Computed values

amorphous indium gallium oxide with an atomic In:Ga ratio of 2:1, In atom (bonded to 6 O; 3.50 Å from the defect) at interstitial H (charge +1; as a hydroxyl; nearest metals In at 2.6 Å, In at 2.6 Å, In at 2.8 Å, Ga at 2.8 Å and Ga at 3.0 Å)
functional: HSE06 on r2SCAN geometries
remark: such values missed their lab check, which had only other elements; a learned potential made the glass; the sign means little, as η is near 1
nuclear quadrupole interaction constant C_Q(¹¹⁵In): 220 MHz

one O atom on free-standing graphene with a four-atom hole (one C and its three neighbours) whose 6 rim atoms each carry one H, at the transition state for passing through
functional: r2SCAN+rVV10
highest harmonic vibrational frequency of the guest (sheet fixed): 641 cm⁻¹
2nd largest harmonic wavenumber from the guest-only partial Hessian (sheet frozen): 311 cm⁻¹
3rd largest harmonic wavenumber from the guest-only partial Hessian (sheet fixed): 241 cm⁻¹

amorphous indium gallium zinc oxide with an atomic ratio of In:Ga:Zn = 1:3:6, O atom (bonded to 2 In and 1 Zn; 2.59 Å from the defect) at an O vacancy with one H 2.4 Å away (charge -1; as H on metal; the missing O was bonded to 2 In, 1 Ga and 1 Zn; the metals nearest to the vacant site are In at 1.7 Å, Ga at 1.9 Å, Zn at 2.3 Å, In at 2.6 Å and Zn at 3.4 Å)
functional: DFT-r2SCAN
remark: not checked against measurements; a learned potential made the glass; it may ionize in a larger cell; metals trap two of the electrons, and in HSE06 such forms are almost never as stable as charge +1; without the cell's charged background, about 0.2 eV higher per unit of positive charge; with the core hole its sign may differ
initial-state oxygen 1s core-electron binding energy minus its mean value in the film without defects: -0.44 eV
initial-state oxygen 1s core-electron binding energy minus that of the same atom without the defect: -0.10 eV

oxidation of the Ge–Ge bond in the germanium cluster model Ge(OH)F$_2$–GeH$_3$ by peracetic acid in aqueous solution, 3 further explicit waters, etchant at 1 mol/L, multistep oxidation
functional: ωB97M-V/C-PCM//B3LYP-D4
remark: this method missed its lab check
ΔG(separated reactants → reactant complex) at 25 °C: 26.2 kJ mol⁻¹
Gibbs energy of the first intermediate relative to the separated reactants (with the bond broken and nothing in its place, 25 °C): 46.0 kJ/mol
G$_{IM2}$ − ΣG(isolated reactants) at 25 °C (bond-cleaved intermediate with the vacated site unoccupied): 33.6 kJ mol⁻¹
Gibbs energy of the third transition state relative to the separated reactants (Ge-O forms, O-O breaks and 2 H transfers, 25 °C): 99.7 kJ/mol
product-complex free energy at 25 °C, referenced to the free reactants: -343.7 kJ mol⁻¹